Within r2SCAN, La$_4$Cu$_5$Sb$_8$ in P4mm is found to have a lanthanum 5d occupation number per atom of 2.2, an occupied La 5d band centre relative to E$_F$ of -2.82 eV, a lanthanum 4f occupation number per atom of 0.2, an occupied La 4f band centre relative to E$_F$ of -1.60 eV, a copper 3d occupation number per atom of 9.8 and an occupied Cu 3d band centre relative to E$_F$ of -3.28 eV. Within r2SCAN, Pt$_2$Ag$_2$Au$_5$ in P$\bar{1}$ is found to have a platinum 5d occupation number per atom of 9.2, an occupied Pt 5d band centre relative to E$_F$ of -2.56 eV, a silver 4d occupation number per atom of 9.9, an occupied Ag 4d band centre relative to E$_F$ of -4.58 eV, a gold 5d occupation number per atom of 9.8 and an occupied Au 5d band centre relative to E$_F$ of -4.33 eV. Within r2SCAN, Ni9GaSb2 in P4/mmm is found to have a nickel 3d occupation number per atom of 8.9, an occupied Ni 3d band centre relative to E$_F$ of -2.01 eV, a gallium 4s occupation number per atom of 1.3, an occupied Ga 4s band centre relative to E$_F$ of -7.56 eV, a gallium 4p occupation number per atom of 2.5 and an occupied Ga 4p band centre relative to E$_F$ of -4.34 eV. Within r2SCAN, CoPtSn$_4$ in R$\bar{3}$m is found to have a cobalt 3d occupation number per atom of 8.1, an occupied Co 3d band centre relative to E$_F$ of -1.51 eV, a platinum 5d occupation number per atom of 9.0, an occupied Pt 5d band centre relative to E$_F$ of -4.05 eV, a tin 5s occupation number per atom of 1.4 and an occupied Sn 5s band centre relative to E$_F$ of -7.75 eV. Within r2SCAN, V$_3$Sn in Pm$\bar{3}$n is found to have a vanadium 3d occupation number per atom of 4.0, an occupied V 3d band centre relative to E$_F$ of -1.63 eV, a tin 5s occupation number per atom of 1.3, an occupied Sn 5s band centre relative to E$_F$ of -8.69 eV, a tin 5p occupation number per atom of 3.3 and an occupied Sn 5p band centre relative to E$_F$ of -3.52 eV. ZrCl in P$\bar{3}$m1 was studied in r2SCAN+rVV10, where its zirconium 4d occupation number per atom equals 2.9, its occupied Zr 4d band centre relative to E$_F$ equals -1.88 eV, its chlorine 3p occupation number per atom equals 5.3 and its occupied Cl 3p band centre relative to E$_F$ equals -5.57 eV. BaPt$_6$Ga$_{12}$ in R$\bar{3}$m was studied in r2SCAN, where its barium 5p occupation number per atom equals 5.9, its occupied Ba 5p band centre relative to E$_F$ equals -14.08 eV, its platinum 5d occupation number per atom equals 8.9, its occupied Pt 5d band centre relative to E$_F$ equals -4.23 eV, its gallium 4s occupation number per atom equals 1.1 and its occupied Ga 4s band centre relative to E$_F$ equals -7.05 eV. Within r2SCAN, Y$_2$Pd$_3$AgGe$_4$ in P$\bar{4}$m2 is found to have a germanium 4s occupation number per atom of 1.4, an occupied Ge 4s band centre relative to E$_F$ of -9.00 eV, a germanium 4p occupation number per atom of 3.0 and an occupied Ge 4p band centre relative to E$_F$ of -3.37 eV. La$_8$P$_3$OTe$_4$ in R$\bar{3}$m was studied in r2SCAN+rVV10, where its oxygen 2p occupation number per atom equals 4.9, its occupied O 2p band centre relative to E$_F$ equals -4.49 eV, its tellurium 5s occupation number per atom equals 1.6, its occupied Te 5s band centre relative to E$_F$ equals -11.73 eV, its tellurium 5p occupation number per atom equals 4.4 and its occupied Te 5p band centre relative to E$_F$ equals -3.41 eV. kesterite Cu2ZnGeS4 in I-4 was studied in r2SCAN, where its copper 3d occupation number per atom equals 9.8, its occupied Cu 3d band center relative to the valence band maximum equals -1.88 eV, its zinc 3d occupation number per atom equals 10, its occupied Zn 3d band center relative to the valence band maximum equals -7.39 eV, its germanium 4s occupation number per atom equals 1.3 and its occupied Ge 4s band center relative to the valence band maximum equals -10.94 eV. Within r2SCAN+rVV10, NiIr$_3$Sb$_{12}$ in R$\bar{3}$ is found to have a nickel 3d occupation number per atom of 8.9, an occupied Ni 3d band centre relative to E$_F$ of -2.95 eV, an iridium 5d occupation number per atom of 8.1, an occupied Ir 5d band centre relative to E$_F$ of -3.75 eV, an antimony 5s occupation number per atom of 1.7 and an occupied Sb 5s band centre relative to E$_F$ of -10.10 eV. Within r2SCAN, HfTiMn$_2$Ir$_2$Al$_2$ in P$\bar{4}$m2 is found to have a hafnium 5d occupation number per atom of 3.2, an occupied Hf 5d band center relative to the valence band maximum of -3.16 eV, a titanium 3d occupation number per atom of 2.9, an occupied Ti 3d band center relative to the valence band maximum of -2.38 eV, a manganese 3d occupation number per atom of 5.6 and an occupied Mn 3d band center relative to the valence band maximum of -3.12 eV. Within r2SCAN+rVV10, C$_{15}$H$_{14}$F$_2$N$_2$O in P2$_1$2$_1$2 is found to have a carbon 2p occupation number per atom of 2.7, an occupied C 2p band center relative to the valence band maximum of -4.80 eV, a hydrogen 1s occupation number per atom of 0.7, an occupied H 1s band center relative to the valence band maximum of -5.83 eV, an oxygen 2p occupation number per atom of 4.8 and an occupied O 2p band center relative to the valence band maximum of -2.82 eV. BiMnPtO6 in P42nm was studied in r2SCAN, where its bismuth 6s occupation number per atom equals 1.2, its occupied Bi 6s band centre relative to E$_F$ equals -9.71 eV, its bismuth 6p occupation number per atom equals 1.1, its occupied Bi 6p band centre relative to E$_F$ equals -5.73 eV, its manganese 3d occupation number per atom equals 4.9 and its occupied Mn 3d band centre relative to E$_F$ equals -3.91 eV. Within r2SCAN+rVV10, Rb$_2$AlBr$_5$ in I4mm is found to have a rubidium 4p occupation number per atom of 6.0, an occupied Rb 4p band center relative to the valence band maximum of -9.51 eV, an aluminum 3p occupation number per atom of 1.6, a bromine 4p occupation number per atom of 5.5 and an occupied Br 4p band center relative to the valence band maximum of -1.53 eV. Within r2SCAN, LaScAu$_4$Zn$_2$ in R$\bar{3}$m is found to have a lanthanum 5d occupation number per atom of 2.4, an occupied La 5d band centre relative to E$_F$ of -2.49 eV, a lanthanum 4f occupation number per atom of 0.2, an occupied La 4f band centre relative to E$_F$ of -2.36 eV, a scandium 3d occupation number per atom of 2.0 and an occupied Sc 3d band centre relative to E$_F$ of -2.83 eV. Within r2SCAN+rVV10, ZrSnS4 in Pmn21 is found to have a zirconium 4d occupation number per atom of 2.5, a tin 5s occupation number per atom of 1.2, an occupied Sn 5s band center relative to the valence band maximum of -8.00 eV, a tin 5p occupation number per atom of 2.0, a sulfur 3p occupation number per atom of 4.6 and an occupied S 3p band center relative to the valence band maximum of -2.16 eV. Within r2SCAN, Sr$_2$Ag$_3$ZnSn$_4$ in P$\bar{4}$m2 is found to have a tin 5p occupation number per atom of 3.4 and an occupied Sn 5p band centre relative to E$_F$ of -2.48 eV. Within r2SCAN, Li3PO4 in Pnma is found to have a phosphorus 3p occupation number per atom of 1.1, an occupied P 3p band center relative to the valence band maximum of -4.57 eV, an oxygen 2p occupation number per atom of 5.2 and an occupied O 2p band center relative to the valence band maximum of -2.22 eV. Within r2SCAN+rVV10, C$_4$H$_7$N$_3$O$_6$ in P2$_1$/c is found to have a carbon 2p occupation number per atom of 2.5, an occupied C 2p band center relative to the valence band maximum of -4.79 eV, a hydrogen 1s occupation number per atom of 0.6, an occupied H 1s band center relative to the valence band maximum of -5.14 eV, an oxygen 2p occupation number per atom of 4.4 and an occupied O 2p band center relative to the valence band maximum of -3.01 eV. TiTaGaC in P-6m2 was studied in r2SCAN, where its gallium 4p occupation number per atom equals 2.3, its occupied Ga 4p band centre relative to E$_F$ equals -3.09 eV, its carbon 2p occupation number per atom equals 3.3 and its occupied C 2p band centre relative to E$_F$ equals -4.40 eV. LaCuGa in P6$_3$/mmc was studied in r2SCAN, where its lanthanum 5d occupation number per atom equals 2.1, its occupied La 5d band centre relative to E$_F$ equals -2.12 eV, its lanthanum 4f occupation number per atom equals 0.2, its occupied La 4f band centre relative to E$_F$ equals -1.33 eV, its copper 3d occupation number per atom equals 9.7 and its occupied Cu 3d band centre relative to E$_F$ equals -3.07 eV. Rb$_2$NaCaCl$_5$ in Cmcm was studied in r2SCAN+rVV10, where its rubidium 4p occupation number per atom equals 6.0, its occupied Rb 4p band center relative to the valence band maximum equals -8.43 eV, its chlorine 3p occupation number per atom equals 5.8 and its occupied Cl 3p band center relative to the valence band maximum equals -1.10 eV. Within r2SCAN+U, Mn$_{13}$FeSi$_2$O$_{22}$ in P$\bar{3}$m1 is found to have an oxygen 2p occupation number per atom of 5.2 and an occupied O 2p band centre relative to E$_F$ of -4.67 eV.